## Na2SiSe3 (space group Cmc2_1, #36), +0.5% (001) biaxial strain
HSE06 results
calculated minimum direct band gap: 3.411 eV
harmonic average of the effective mass of holes over crystal directions: 1.000 m_0
E_strain: 0.086 meV per atom
mean in-plane stress σ∥ (positive = tensile): 0.272 GPa

## AgCuAuI2Br2 (space group Ama2, #40)
r2SCAN-L results
remark: doubtful: it includes the strain energy of another functional's geometry
E_f: -0.30 eV per atom